First-principles data

Bi1 In2 Li1 Se2 in I-4m2 by hybrid DFT (HSE06) -> formation energy -0.63 eV per atom
C1 N2 Ta1 W2 in P3m1 by PET-OMat-S (machine-learned potential) -> lowest optical phonon at the zone centre (negative if imaginary) 99.41 cm⁻¹
C4H5N3O5 in P-1, under biaxial strain of +1.5% in the (001) plane, other dimensions fixed by HSE06+D3 -> mean distance to the nearest neighbour 1.135 Å, shortest distance from O to its first shell of neighbours 0.970 Å, longest distance from O to its first shell of neighbours 1.229 Å
C2 Sn1 V4 Zn1 in P-6m2 by DFT (PBEsol) -> formation energy -0.41 eV per atom
Al1 Cu2 In1 S2 Se2 in P1, P = 1.5 GPa by hybrid DFT (HSE06) -> longest distance from Al to its first shell of neighbours 2.391 Å, change in volume -1.677 %
B4 Mn1 V2 in Immm, using the MnFe2B4 cell parameters by hybrid DFT (HSE06) -> magnetic moment 0.36 μB per atom
InAlPSb in P21/m, -1% biaxial strain in the (001) plane by DFT (r2SCAN) -> lattice constant a 3.771 Å, lattice constant b 4.921 Å, lattice constant c 9.871 Å, density 5.376 g/cm³, mean distance to the nearest neighbour 2.587 Å, shortest distance from Al to its first shell of neighbours 2.387 Å
CH4N2Se in P-42_1m by HSE06+D3 (remark: doubtful) -> hole mass (harmonic mean over directions) 2.229 m_e
Mn1 O3 Zr1 in R3c by DFT (PBEsol) -> magnetic moment 0.00 μB per atom
Cr1 Ge1 Ir2 in Fm-3m by PBEsol+SOC -> density of states within about 0.2 eV of the Fermi level 0.802 states/eV per atom, largest spin moment on one atom 2.819 μB, largest orbital moment on one atom, in size 0.100 μB
Ni2AgCu5 in C2/m, -2% biaxial strain in the (010) plane by DFT (PBEsol) -> longest distance from Cu to its first shell of neighbours 2.623 Å, strain normal to the (010) plane 2.113 %
Mg3 S6 Te2 Zn5 in P3m1 by DFT (PBEsol) (remark: without LO-TO splitting) -> highest zone-center phonon 386 cm⁻¹
O6 Ra1 Sb2 in P-31m, biaxial ε_∥ = +1.5%, (0001) plane by hybrid DFT (HSE06) -> lattice constant a 5.415 Å, lattice constant c 5.904 Å, density 6.265 g/cm³, mean distance to the nearest neighbour 2.096 Å, shortest distance from Sb to its first shell of neighbours 2.007 Å, longest distance from Sb to its first shell of neighbours 2.007 Å
Ca1 Ni3 Si2 in P6/mmm by OFR2 -> density of states within about 0.2 eV of the Fermi level 0.622 states/eV per atom
Bi1 Ge1 I6 Rb1 in P312 by PET-OMat-S+D3(BJ) (machine-learned potential) -> formation energy -0.93 eV per atom
Ba2Mg2SiGe in Pmc21 by PBEsol+D3(BJ) (remark: doubtful: it includes the strain energy of another functional's geometry) -> formation energy -0.56 eV per atom